r2SCAN+rVV10 predicts that Hf₂O₃S in P4/nmm has a formation enthalpy of -3.31 eV per atom.

hybrid DFT (HSE06) gives Mg3ZnInSbTe4 in Cm a formation enthalpy of -0.75 eV per atom.

DFT (r2SCAN) gives HfSnN₂ in P2₁/m a formation enthalpy of -0.94 eV per atom.

DFT (r2SCAN) predicts that Ir2Ga in Pm has a formation enthalpy of -0.26 eV per atom.

DFT (r2SCAN) predicts that KTl₃Cr₂V₂F₁₂ in P4̄m2 has a formation enthalpy of -2.64 eV per atom.

DFT (r2SCAN) gives Cu₁₁S₉ in R3m a formation enthalpy of -0.26 eV per atom.

DFT (r2SCAN) gives Pb2ZrO4 in P42/mbc a formation enthalpy of -2.29 eV per atom.

DFT (r2SCAN) gives Cs₃VO₃(O₂) in P2₁2₁2₁ a formation enthalpy of -2.03 eV per atom.